DFT results

Ru(CH2CHCHCH2)(PhEt) adsorbed on Ru(0001) precovered with 0.6 PhEt per nm², 1.59 nm² cell, PhEt: ethylbenzene
functional: optB88-vdW//rev-vdW-DF2
remark: the same calculation in rev-vdW-DF2 missed its lab check on clean surfaces
ΔE_ads (negative for stable adsorption): -2.74 eV
change in adsorption energy relative to the clean surface (positive = weaker binding): 0.51 eV